Computed values

When an Y-on-Al substitution adjacent to a Ti-on-Al substitution in wurtzite aluminium nitride (space group P63mc, no. 186) (charge 0, spin 1/2, about Cs symmetry, nucleus: Al with 4 N at 1.88 to 1.92 Å, 2.99 Å from the atom with the most spin) is calculated with r²SCAN on HSE06 geometries (remark: the isotropic part lacks core polarization), the isotropic component of the aluminum-27 hyperfine interaction is 23.5 MHz and the ²⁷Al anisotropic hyperfine constant b (A∥ = a + 2b) is 0.88 MHz.
When an In atom (neighbours O at 2.15, 2.18, 2.19 and 2.19 Å; H at 1.84 Å; nearest metal Zn at 2.86 Å; 1.84 Å from the defect) at an O vacancy holding one H (charge -1; as H on metal; the missing O was bonded to 4 In; nearest metals In at 1.7 Å, In at 2.4 Å, In at 2.4 Å, In at 2.8 Å and Zn at 3.4 Å) in amorphous InZnO_x (In/Zn = 5/1) is calculated with r2SCAN (remark: such values missed their lab check, which had only other elements; a learned potential made the glass; metals trap two of the electrons, and in HSE06 such forms are almost never as stable as charge +1), the ¹¹⁵In nuclear quadrupole coupling constant (C_Q) is 298 MHz and the quadrupolar asymmetry is 0.39.
We ran PBEsol ΔSCF on r²SCAN+rVV10 geometries on an O atom (bonded to C and Si; one of 2 alike) of intact adsorbed Si(OEt)4 on clean C54-TiSi2(001) (surface concentration Γ = 0.64 nm⁻²) (remark: not checked against measurements; the thin slab distorts; the surface is metastable, as it has a lower form) and found that its core-level O 1s binding-energy shift (relative to O bonded to C and Si in gaseous Si(OEt)4, after adding the adsorbate-free surface's work function) is -1.73 eV.
When a Sb monomer on bare GaN(10-10) is calculated with transition-state theory on HSE06//r²SCAN+rVV10 with r²SCAN+rVV10's prefactor (remark: the same calculation in r2SCAN+rVV10 missed its lab check on barriers; assumes that the spin changes freely along the path), the site-to-site jump frequency per path along the easiest direction at 25 °C is 3.6e-05 s⁻¹, the site-to-site jump frequency per path along the easiest direction at 100 °C is 0.088 s⁻¹, the site-to-site jump frequency per path along the easiest direction at 250 °C is 640 s⁻¹ and the site-to-site jump frequency per path along the easiest direction at 400 °C is 88000 s⁻¹.